Computed values

HSE06 + spin-orbit coupling predicts that electrons in Bi2Sn2Te5 (P-3m1) has a thermoelectric power (TEP) at 300 K with doping of 1e+18 per cubic centimetre of 119 uV/K, a thermoelectric power (TEP) at 300 K with doping of 1e+19 per cubic centimetre of 11 uV/K and a thermoelectric power (TEP) at 300 K with doping of 1e+20 per cubic centimetre of -45 uV/K.
r2SCAN + spin-orbit coupling gives conduction electrons in MgSiO3 post-perovskite (Cmcm, no. 63) a thermoelectric power (TEP) at 300 K with doping of 1e+18 per cubic centimetre of -377 uV/K, a thermoelectric power (TEP) at 300 K with doping of 1e+19 per cubic centimetre of -188 uV/K and a thermoelectric power (TEP) at 300 K with doping of 1e+20 per cubic centimetre of -56 uV/K.
HSE06 + spin-orbit coupling predicts that electrons in AuGeAs (C2) has a thermoelectric power (TEP) at 300 K with doping of 1e+18 per cubic centimetre of -364 uV/K, a thermoelectric power (TEP) at 300 K with doping of 1e+19 per cubic centimetre of -192 uV/K, a thermoelectric power (TEP) at 300 K with doping of 1e+20 per cubic centimetre of -100 uV/K and a thermoelectric power (TEP) at 300 K with doping of 1e+21 per cubic centimetre of -46 uV/K.
HSE06 + spin-orbit coupling predicts that electrons in Sr3P4O13 (P-1) has a thermoelectric power (TEP) at 300 K with doping of 1e+18 per cubic centimetre of -399 uV/K, a thermoelectric power (TEP) at 300 K with doping of 1e+19 per cubic centimetre of -209 uV/K and a thermoelectric power (TEP) at 300 K with doping of 1e+20 per cubic centimetre of -66 uV/K.
HSE06 + spin-orbit coupling gives holes in rhombohedral Ca3SiO5 (R3m) a thermoelectric power (TEP) at 300 K with doping of 1e+18 per cubic centimetre of 693 uV/K, a thermoelectric power (TEP) at 300 K with doping of 1e+19 per cubic centimetre of 495 uV/K, a thermoelectric power (TEP) at 300 K with doping of 1e+20 per cubic centimetre of 298 uV/K and a thermoelectric power (TEP) at 300 K with doping of 1e+21 per cubic centimetre of 109 uV/K.
HSE06 + spin-orbit coupling predicts that valence-band holes in B2 Hf1 O6 Sr1 (R-3, no. 148) has a thermoelectric power (TEP) at 300 K with doping of 1e+18 per cubic centimetre of 685 uV/K, a thermoelectric power (TEP) at 300 K with doping of 1e+19 per cubic centimetre of 487 uV/K, a thermoelectric power (TEP) at 300 K with doping of 1e+20 per cubic centimetre of 292 uV/K and a thermoelectric power (TEP) at 300 K with doping of 1e+21 per cubic centimetre of 125 uV/K.
HSE06 + spin-orbit coupling predicts that electrons in Cu2HgSnS4 (I-42m) has a thermoelectric power (TEP) at 300 K with doping of 1e+18 per cubic centimetre of -224 uV/K, a thermoelectric power (TEP) at 300 K with doping of 1e+19 per cubic centimetre of -79 uV/K and a thermoelectric power (TEP) at 300 K with doping of 1e+20 per cubic centimetre of -25 uV/K.
r2SCAN + spin-orbit coupling predicts that conduction electrons in As1 Be1 Ge1 P1 (Cc, no. 9) (remark: The undoped crystal's own electrons and holes change the coefficient by 10 μV/K or more up to 10¹⁸ per cm³ at 900 K, and the second set's often at heavier doping and lower temperature too. Those values hang on the gap, and on giving electrons and holes the same relaxation time. r2SCAN usually makes a gap too narrow. HSE06 gives these bands a gap of 1.33 eV) has a thermoelectric power (TEP) at 300 K with doping of 1e+18 per cubic centimetre of -422 uV/K, a thermoelectric power (TEP) at 300 K with doping of 1e+19 per cubic centimetre of -232 uV/K, a thermoelectric power (TEP) at 300 K with doping of 1e+20 per cubic centimetre of -88 uV/K and a thermoelectric power (TEP) at 300 K with doping of 1e+21 per cubic centimetre of -33 uV/K.
HSE06 + spin-orbit coupling gives conduction electrons in YWN3 (yttrium tungsten nitride) (C2/c, no. 15) a thermoelectric power (TEP) at 300 K with doping of 1e+18 per cubic centimetre of -674 uV/K, a thermoelectric power (TEP) at 300 K with doping of 1e+19 per cubic centimetre of -476 uV/K, a thermoelectric power (TEP) at 300 K with doping of 1e+20 per cubic centimetre of -280 uV/K and a thermoelectric power (TEP) at 300 K with doping of 1e+21 per cubic centimetre of -97 uV/K.
HSE06 + spin-orbit coupling gives conduction electrons in B2 K3 Nb3 O12 (P31m, no. 157) a thermoelectric power (TEP) at 300 K with doping of 1e+18 per cubic centimetre of -459 uV/K, a thermoelectric power (TEP) at 300 K with doping of 1e+19 per cubic centimetre of -266 uV/K, a thermoelectric power (TEP) at 300 K with doping of 1e+20 per cubic centimetre of -108 uV/K and a thermoelectric power (TEP) at 300 K with doping of 1e+21 per cubic centimetre of -35 uV/K.
HSE06 + spin-orbit coupling predicts that electrons in MgCd4S5 (I-4) has a thermoelectric power (TEP) at 300 K with doping of 1e+18 per cubic centimetre of -290 uV/K, a thermoelectric power (TEP) at 300 K with doping of 1e+19 per cubic centimetre of -118 uV/K and a thermoelectric power (TEP) at 300 K with doping of 1e+20 per cubic centimetre of -31 uV/K.
HSE06 + spin-orbit coupling gives conduction electrons in ordered Sn0.25Ge0.75O2 (Immm, no. 71) a thermoelectric power (TEP) at 300 K with doping of 1e+18 per cubic centimetre of -320 uV/K, a thermoelectric power (TEP) at 300 K with doping of 1e+19 per cubic centimetre of -141 uV/K and a thermoelectric power (TEP) at 300 K with doping of 1e+20 per cubic centimetre of -37 uV/K.
HSE06 + spin-orbit coupling gives conduction electrons in C1 F1 La1 N2 (Cmcm, no. 63) a thermoelectric power (TEP) at 300 K with doping of 1e+18 per cubic centimetre of -458 uV/K, a thermoelectric power (TEP) at 300 K with doping of 1e+19 per cubic centimetre of -264 uV/K, a thermoelectric power (TEP) at 300 K with doping of 1e+20 per cubic centimetre of -98 uV/K and a thermoelectric power (TEP) at 300 K with doping of 1e+21 per cubic centimetre of -22 uV/K.
r2SCAN + spin-orbit coupling gives valence-band holes in iron pyrite (FeS2) (remark: The undoped crystal's own electrons and holes change the coefficient by 10 μV/K or more up to 10¹⁸ per cm³ at 600 K and up to 10²⁰ at 900 K, and the second set's often at heavier doping and lower temperature too. Those values, of which some even have their sign reversed, hang on the gap, and on giving electrons and holes the same relaxation time. r2SCAN usually makes a gap too narrow; The holes are so heavy that they may hop rather than move in bands, which the calculation assumes) a thermoelectric power (TEP) at 300 K with doping of 1e+18 per cubic centimetre of 897 uV/K, a thermoelectric power (TEP) at 300 K with doping of 1e+19 per cubic centimetre of 698 uV/K, a thermoelectric power (TEP) at 300 K with doping of 1e+20 per cubic centimetre of 500 uV/K and a thermoelectric power (TEP) at 300 K with doping of 1e+21 per cubic centimetre of 305 uV/K.
r2SCAN + spin-orbit coupling gives holes in Na4B2O5 (C2/c) (remark: The holes are so heavy that they may hop rather than move in bands, which the calculation assumes) a thermoelectric power (TEP) at 300 K with doping of 1e+18 per cubic centimetre of 838 uV/K, a thermoelectric power (TEP) at 300 K with doping of 1e+19 per cubic centimetre of 640 uV/K, a thermoelectric power (TEP) at 300 K with doping of 1e+20 per cubic centimetre of 442 uV/K and a thermoelectric power (TEP) at 300 K with doping of 1e+21 per cubic centimetre of 242 uV/K.
r2SCAN + spin-orbit coupling predicts that valence-band holes in Zr2Ni2InBi intermetallic (I-42d, no. 122) (remark: The undoped crystal's own electrons and holes change the coefficient by 10 μV/K or more up to 10¹⁹ per cm³ at 600 K and up to 10²⁰ at 900 K, and the second set's often at heavier doping and lower temperature too. Those values, of which some even have their sign reversed, hang on the gap, and on giving electrons and holes the same relaxation time. HSE06 gives these bands a gap of 0.50 eV) has a thermoelectric power (TEP) at 300 K with doping of 1e+18 per cubic centimetre of 644 uV/K, a thermoelectric power (TEP) at 300 K with doping of 1e+19 per cubic centimetre of 446 uV/K, a thermoelectric power (TEP) at 300 K with doping of 1e+20 per cubic centimetre of 250 uV/K and a thermoelectric power (TEP) at 300 K with doping of 1e+21 per cubic centimetre of 83 uV/K.